Calculated properties

r2SCAN gives Cs2K5GaAs2 (#12) a volume per atom of 57.6 Å^3/atom.
r2SCAN+rVV10 predicts that Nb3F8 (#164) has a volume per atom of 13.5 Å^3/atom.
r2SCAN gives ordered Mg2.5Zn0.5Ga (#140) a volume per atom of 19.3 Å^3/atom.
r2SCAN+rVV10 predicts that Rb8Ge4Sb4O3S13I4 (#1) has a volume per atom of 30.8 Å^3/atom.